(11-20) hexagonal Na3Cl2Br surface in P-6m2, No. 187, 6.0 Å thin film by PBE+D3(BJ) -> conduction band minimum below the vacuum level 2.24 eV
TiTaMo2Si8 in C222, Ga substituting for Si (next to 3 Mo, 5 Si, 1 Ta and 1 Ti), 12.5% Ga by DFT (r2SCAN) -> electronic density of states near the Fermi level (within about 0.4 eV) 0.339 states/eV per atom
C, Si_{C} defect in a sheet, on 1 of 32 sublattice sites by DFT-PBEsol -> a-axis length 2.480 Å, geometric thickness (center to center of the outermost atoms) 1.246 Å, ⟨dNN⟩ (dopant site, 3-fold coordination) 1.755 Å, relative variation of the area per atom 1.584 %
(100) orthorhombic PtNiGeSi surface in Pmn21, No. 31, 5.3 Å thin film by DFT-PBEsol -> mean nearest-neighbour distance 2.329 Å, vertical distance between the film's topmost and bottommost nuclei 3.533 Å, minimum atomic pair distance r_min 2.280 Å